- LiNpCu2P2 (lithium neptunium copper phosphide) in #164: r2SCAN abs. cross section per particle volume (small sphere in water, 400–700 nm) 12 μm²/μm³, abs. cross section per particle volume (small sphere in water, 700–1350 nm) 4.2 μm²/μm³
- Ba2BiNiO6 (barium bismuth nickel oxide) in #225: r²SCAN+U cell volume per atom 13.9 Å3/atom
- CaAg2GeBr6 in #15: r²SCAN+rVV10 number of 4d electrons per silver atom in filled states 9.9, centroid of the occupied Ag 4d PDOS (E_VBM = 0) -2.43 eV, number of 4s electrons per germanium atom in filled states 2.0, centroid of the occupied Ge 4s PDOS (E_VBM = 0) -6.05 eV, number of 4p electrons per germanium atom in filled states 1.6, number of 4p electrons per bromine atom in filled states 5.5
- Cm4Po3S4 in #12: r²SCAN+rVV10 electron effective mass 0.32 m₀
- Sr2BN2I in P21/m: r2SCAN B/G 2.43, compressional wave velocity 3.82 km s⁻¹, transverse sound velocity 1.97 km s⁻¹, mean sound speed 2.21 km s⁻¹, Debye temp. 227 K, minimum lattice thermal conductivity κ_min 0.52 W m-1 K-1
- Nb3V2W3 in Immm: r2SCAN V–W nearest-neighbor distance 2.58 Å, Nb–V nearest-neighbor distance 2.71 Å, Nb–W nearest-neighbor distance 2.78 Å
- Ta2NiSi2 (tantalum nickel silicide) in #12: r2SCAN elastic stiffness constant C44 141 GPa, elastic stiffness constant C55 124 GPa, elastic stiffness constant C66 136 GPa, elastic stiffness constant C15 16.8 GPa, elastic stiffness constant C25 -5.2 GPa, elastic stiffness constant C35 -1.6 GPa
- LiB2PO6 in #15: r2SCAN theoretical smallest direct gap 8.01 eV
- C20H8F10O4 in P-1: HSE06 theoretical smallest direct gap 3.44 eV, theoretical Eg^SOC 3.25 eV
- Sr3Co3N5 in P-1: r2SCAN log-log slope of magnetic moment versus volume 0.75, bulk modulus (K) 108 GPa
- VNiB2 (vanadium nickel boride) in #62: r2SCAN avg. Bader vol. (V) 8.5 Å^3, avg. Bader vol. (Ni) 10.0 Å^3, avg. Bader vol. (B) 7.8 Å^3
- Ba3Au4Zn2 intermetallic in #12: r2SCAN density of states at the Fermi energy including spin-orbit interaction 0.66 per eV per atom